## gaseous Si(O)HBr, name: bromohydridooxosilicon
ωB97M-V//ωB97X-D3(BJ) results
anion energy change on optimisation from the neutral molecule's geometry: -1.15 eV

## gaseous TiMeF2, name: difluoro(methyl)titanium
ωB97M-V//ωB97X-D3(BJ) results
remark: a ground state's spin is unsure
anion energy change on optimisation from the neutral molecule's geometry: -0.15 eV

## gaseous V(O)H3, name: trihydridooxovanadium
ωB97M-V//ωB97X-D3(BJ) results
anion energy change on optimisation from the neutral molecule's geometry: -0.46 eV

## gaseous OsO2F, name: fluorodioxoosmium
ωB97M-V//ωB97X-D3(BJ) results
anion energy change on optimisation from the neutral molecule's geometry: -0.27 eV

## gaseous MnH(CO)4, name: tetracarbonylhydridomanganese
ωB97M-V//ωB97X-D3(BJ) results
anion energy change on optimisation from the neutral molecule's geometry: -0.29 eV

## gaseous Zn(NEt2), name: (diethylamido)zinc
ωB97M-V//ωB97X-D3(BJ) results
anion energy change on optimisation from the neutral molecule's geometry: -0.23 eV

## gaseous WF5(NEt2), name: (diethylamido)pentafluorotungsten
ωB97M-V//ωB97X-D3(BJ) results
anion energy change on optimisation from the neutral molecule's geometry: -0.34 eV

## gaseous InCl(NEtMe), name: chloro(ethylmethylamido)indium
ωB97M-V//ωB97X-D3(BJ) results
anion energy change on optimisation from the neutral molecule's geometry: -1.08 eV

## gaseous Ni(MeCp)(OH), name: hydroxo(methylcyclopentadienyl)nickel
ωB97M-V//ωB97X-D3(BJ) results
anion energy change on optimisation from the neutral molecule's geometry: -0.32 eV

## gaseous VI, name: vanadium monoiodide
ωB97M-V//ωB97X-D3(BJ) results
remark: a ground state's spin is unsure
anion energy change on optimisation from the neutral molecule's geometry: -0.09 eV

## gaseous Pt(OH)2, name: dihydroxoplatinum
ωB97M-V//ωB97X-D3(BJ) results
remark: a ground state's spin is unsure
anion energy change on optimisation from the neutral molecule's geometry: -0.28 eV

## gaseous IrCl(OH), name: chloro(hydroxo)iridium
ωB97M-V//ωB97X-D3(BJ) results
anion energy change on optimisation from the neutral molecule's geometry: -0.14 eV

## gaseous GaO2, name: gallium dioxide
ωB97M-V//ωB97X-D3(BJ) results
anion energy change on optimisation from the neutral molecule's geometry: -0.15 eV

## gaseous RhCl2, name: rhodium dichloride
ωB97M-V//ωB97X-D3(BJ) results
anion energy change on optimisation from the neutral molecule's geometry: -0.14 eV

## gaseous SnF4(OH2), name: aquatetrafluorotin
ωB97M-V//ωB97X-D3(BJ) results
adiabatic minus vertical energy of the anion (relaxed anion is a loose complex of fragments): -1.48 eV

## gaseous ZnCl2(C2H4), name: dichloro(ethylene)zinc
ωB97M-V//ωB97X-D3(BJ) results
anion energy change on optimisation from the neutral molecule's geometry: -1.02 eV

## gaseous NbOCl2, name: dichlorooxoniobium
ωB97M-V//ωB97X-D3(BJ) results
remark: a ground state's spin is unsure; spin-contaminated
anion energy change on optimisation from the neutral molecule's geometry: -0.26 eV

## gaseous FeOF2, name: difluorooxoiron
ωB97M-V//ωB97X-D3(BJ) results
anion energy change on optimisation from the neutral molecule's geometry: -0.55 eV

## gaseous BCl2(NH3), name: amminedichloroboron
ωB97M-V//ωB97X-D3(BJ) results
remark: spin-contaminated
adiabatic minus vertical energy of the anion (relaxed anion is a loose complex of fragments): -0.34 eV

## gaseous FeF2(CO)2, name: dicarbonyldifluoroiron
ωB97M-V//ωB97X-D3(BJ) results
remark: a ground state's spin is unsure; spin-contaminated
anion energy change on optimisation from the neutral molecule's geometry: -1.06 eV

## gaseous LuBr, name: lutetium monobromide
ωB97M-V//ωB97X-D3(BJ) results
remark: more diffuse functions might bind the anion more
anion energy change on optimisation from the neutral molecule's geometry: -0.04 eV

## gaseous VBr, name: vanadium monobromide
ωB97M-V//ωB97X-D3(BJ) results
remark: a ground state's spin is unsure
anion energy change on optimisation from the neutral molecule's geometry: -0.05 eV

## gaseous IrI, name: iridium monoiodide
ωB97M-V//ωB97X-D3(BJ) results
remark: a ground state's spin is unsure
anion energy change on optimisation from the neutral molecule's geometry: -0.05 eV

## gaseous Ni(OH)(acac), name: (acetylacetonato)(hydroxo)nickel
ωB97M-V//ωB97X-D3(BJ) results
anion energy change on optimisation from the neutral molecule's geometry: -0.31 eV

## gaseous Co(SiH3), name: (silyl)cobalt
ωB97M-V//ωB97X-D3(BJ) results
remark: a ground state's spin is unsure
anion energy change on optimisation from the neutral molecule's geometry: -0.05 eV

## gaseous CoCp(C2H4), name: (cyclopentadienyl)(ethylene)cobalt
ωB97M-V//ωB97X-D3(BJ) results
remark: spin-contaminated
anion energy change on optimisation from the neutral molecule's geometry: -0.29 eV

## gaseous Co(NMe2), name: (dimethylamido)cobalt
ωB97M-V//ωB97X-D3(BJ) results
remark: a ground state's spin is unsure; spin-contaminated
anion energy change on optimisation from the neutral molecule's geometry: -0.16 eV

## gaseous Rh(C2H4)2, name: bis(ethylene)rhodium
ωB97M-V//ωB97X-D3(BJ) results
anion energy change on optimisation from the neutral molecule's geometry: -0.04 eV

## gaseous CuF(OH), name: fluoro(hydroxo)copper
ωB97M-V//ωB97X-D3(BJ) results
anion energy change on optimisation from the neutral molecule's geometry: -0.12 eV

## gaseous RuF3(OH), name: trifluoro(hydroxo)ruthenium
ωB97M-V//ωB97X-D3(BJ) results
remark: a ground state's spin is unsure
anion energy change on optimisation from the neutral molecule's geometry: -0.32 eV

## gaseous SeO2Br, name: bromodioxoselenium
ωB97M-V//ωB97X-D3(BJ) results
anion energy change on optimisation from the neutral molecule's geometry: -0.51 eV

## gaseous MoF, name: molybdenum monofluoride
ωB97M-V//ωB97X-D3(BJ) results
remark: a ground state's spin is unsure
anion energy change on optimisation from the neutral molecule's geometry: -0.02 eV